surface reaction CH$_{3}$OH* → CH$_{2}$OH* + H* over Ru(0001) at a chd coverage of 1.9 per nm², 1.59 nm² cell, chd: 1,3-cyclohexadiene | r²SCAN+rVV10//rev-vdW-DF2 (remark: the same calculation in rev-vdW-DF2 missed its lab check on clean surfaces' barriers; the clean surface's cell may differ in width) | ΔE$_{a}$,app (covered − clean), with gas-phase reference states 0.44 eV
HCHO* dissociation to HCO* + H* on PF$_{3}$/Ir(111) with 2.9 PF$_{3}$ species/nm², supercell area of 1.03 nm² | rev-vdW-DF2 (remark: this method missed its lab check on clean surfaces' barriers; the saddle is mainly another motion than the bond's breaking; the clean surface's value is doubtful) | ΔE$_{a}$,app (covered − clean), with gas-phase reference states -0.04 eV
the reaction (CH3)3CNH2* → (CH3)3CNH* + H* on Mo(110) precovered with 1.1 PhMe per nm², 1.75 nm² cell | optB88-vdW//rev-vdW-DF2 (remark: the same calculation in rev-vdW-DF2 missed its lab check on clean surfaces' barriers; the clean surface's cell may differ in width) | ΔE$_{a}$,app (covered − clean), with gas-phase reference states 0.07 eV